Calculated properties

[r2SCAN with spin–orbit coupling] PtTe (space group R-3m), r2SCAN structure (remark: without dispersion, so weakly bound layers or chains may lie too far apart): ballistic conductance per unit area across the (0001) plane = 0.440 ×10¹⁵ S/m², ballistic conductance per unit area across the (10-10) plane = 0.649 ×10¹⁵ S/m², ballistic conductance per unit area across the (11-20) plane = 0.653 ×10¹⁵ S/m², ballistic conductance per unit area across the (10-11) plane = 0.647 ×10¹⁵ S/m²
[PBE0-D3(BJ)] gas-phase reaction Zn(C2H5)(hfac) → Zn(hfac) + C2H5, hfac: hexafluoroacetylacetonate (remark: not checked against measurements): ΔHr(T = 298 K) = 272.6 kJ mol⁻¹, entropy of reaction at 298 K and 1 bar = 180 J/(mol K)
[r2SCAN+rVV10] W(110) surface, no adsorbates or surface termination groups, reaction N2H4 → NHNH2* + H* (dissociative adsorption), 1.13 nm² cell: Bader charge on the reacting W atom in the transition state = -0.01 e, Bader charge on the reacting N atom in the transition state = -0.80 e, Bader charge on the reacting H atom in the transition state = 0.08 e
[r2SCAN with half a core hole] amorphous In-Ga-Zn oxide (In:Ga:Zn = 1:3:6), O atom (of a hydroxyl; neighbours Zn at 2.04 Å (which has 5 O), Zn at 2.09 Å (4 O), In at 2.15 Å (6 O); H at 1.028 Å; 1.03 Å from the defect) at interstitial H (charge +1; as a hydroxyl; nearest metals Zn at 2.5 Å, Zn at 2.7 Å, In at 2.7 Å, Zn at 2.7 Å and Ga at 2.8 Å), 1 eV broadening, energy scale calibrated to ZnO's measured peak (remark: such values missed their lab check; a learned potential made the glass; includes a lasting rearrangement of the glass): oxygen K-edge XAS onset (0.25 Mb cross-section threshold) = 532.99 eV, normalized first moment of the O K-edge XAS spectrum over 528–548 eV = 540.35 eV, photon energy of the 1st of 2 absorption maxima at the oxygen K edge = 540.1 eV, O K-edge XAS peak position (peak 2 of 2) = 541.8 eV
[r2SCAN+rVV10] a 5-atom Au cluster on bare MgO(100), lowest form found, unreacted with the surface (remark: this method missed its lab check; the program warned about an electronic state): energy per atom to break the cluster up completely into isolated adatoms on the surface = 1.06 eV, energy cost of splitting off one atom as an isolated adatom = 0.94 eV, formation energy per atom with respect to bulk metal = 1.41 eV, E_bind per atom, free-atom reference (positive = stable) = 2.41 eV, energy to split into supported clusters of 3 and 2 atoms = 1.12 eV
[DFT-PBEsol] Sc-doped wurtzite GaN with Sc on 33.3% of cation sites, (0001) film at +2% biaxial strain, one quasi-random Ga32Sc16N48 cell, single domain (remark: the same calculation in r2SCAN+rVV10 missed its lab check): out-of-plane d33,f of a substrate-clamped film = 13.91 pm/V
[r2SCAN+rVV10] hydroxylated m-HfO2(-111) surface (OH coverage: 2.3 nm⁻² terminal, 2.3 nm⁻² bridging), band of the O-H stretch of hydrogen-bonded OH bonded to two Hf (one mode per cell) at the reacting site after the step O-H* + HfBr4 → O-HfBr3* + HBr, 1.3 nm² cell (remark: such values missed their lab check in r2SCAN+rVV10; the product may have lower forms): band position (harmonic approximation) = 3058 cm^-1, harmonic wavenumber after deuteration (H → D) = 2231 cm^-1
[harmonic transition-state theory on rev-vdW-DF2] the reaction H2O* + Cl* → HCl* + OH* on Si-terminated NiSi2(111) (remark: this method missed its lab check on barriers; a lower minimum lies just before the saddle): common logarithm of the rate constant of the forward reaction in s⁻¹ per site, at 200 °C and unit coverages = 11.4, common logarithm of the rate constant of the forward reaction in s⁻¹ per site, at 300 °C and unit coverages = 11.4, common logarithm of the rate constant of the forward reaction in s⁻¹ per site, at 400 °C and unit coverages = 11.4
[PBE0-D3(BJ)//ωB97X-D3(BJ)] gaseous SnEt, name: ethyltin (remark: not checked against measurements): vertical IP = 6.73 eV, adiabatic ionization energy = 6.70 eV, electron affinity at the fixed neutral geometry = 0.94 eV, electron affinity E(optimized neutral) − E(optimized anion) = 0.99 eV, VDE (anion) = 1.00 eV
[PBEsol ΔSCF on r2SCAN+rVV10 geometries] hydroxylated (0001) surface of α-Al2O3 with a bridging OH density of 15.3 nm⁻², O atom (in a molecule with no bond to the surface; bonded to H and C; accepting 2 H bonds from O, donating an H bond to O) of intact adsorbed EtOH, coverage 0.73 per nm² (remark: not checked against measurements): core-level O 1s binding-energy shift (relative to O bonded to H and C in gaseous EtOH) = -2.03 eV
[RPBE//r2SCAN+rVV10] bare TiN(100), reaction benzaldehyde → C7H5O* + H* (by C-H scission, with the H going to the surface's N), 1.16 nm² cell (remark: r2SCAN+rVV10 missed its lab check on barriers): energy barrier with respect to the adsorbed state = 1.14 eV, transition-state energy relative to the separated reactants = 1.03 eV
[CCSD(T)//ωB97X-D3(BJ)] gaseous MoI, name: molybdenum monoiodide (remark: not checked against measurements; probably a little low, as the bonds to iodine come out too short): electron affinity at the fixed neutral geometry = 1.28 eV, VDE (anion) = 1.55 eV